Computed values

| formula | symmetry | functional | result |
|---|---|---|---|
| Ba2Ca4GeSi3Sr2 | I4mm | PBEsol | bulk modulus 33 GPa |
| Ag2H6LiRh | Fm-3m | vdW-DF3-opt1 | reciprocal of the direction-averaged inverse hole effective mass 1.060 m_e; Voigt–Reuss–Hill shear modulus 16.33 GPa; Hill Young's modulus E_H 45.77 GPa; elastic stiffness constant C11 105.8 GPa; elastic stiffness constant C12 63.25 GPa; elastic stiffness constant C44 13.66 GPa |